Compound  Symmetry  Theory  Hyperbolic bandwidth [eV]  Interband ε_2 averaged over 800–2500 nm
Mg4RhAu  C2/m  DFT (r2SCAN)  0.00  33
Ba3LaAu2Ga6  P6/mmm  DFT (r2SCAN)  0.00  27
intermetallic CaScZn2  P4/mmm  DFT (r2SCAN)  0.00  22
ordered NiGa0.5Al1.5  P-4m2  DFT (r2SCAN)  0.00  19
BaRhPdBi2  P21/m  r2SCAN+rVV10  0.00  31
Sc8RhIn3  P63mc  DFT (r2SCAN)  0.00  36
intermetallic Sr2GaSn  Amm2  DFT (r2SCAN)  0.36  9.5
intermetallic DyCuPb  P6_3/mmc  DFT (r2SCAN)  0.10  29
α-Pt2Si  -  DFT (r2SCAN)  0.00  15
BiPdPtO6  P-31c  DFT (r2SCAN)  0.01  6.8
intermetallic La2CuGa10  I4/mmm  DFT (r2SCAN)  0.00  43
intermetallic La2Au2In  P4/mbm  DFT (r2SCAN)  0.00  36
intermetallic HoAuAl  Pnma  DFT (r2SCAN)  0.00  33
barium palladium arsenide (Ba2Pd5As4)  Fmmm  DFT (r2SCAN)  0.00  26
intermetallic Mg3Pd2Ga9  Immm  DFT (r2SCAN)  0.00  45
CaAg2Au4Ge  R-3m  DFT (r2SCAN)  0.00  45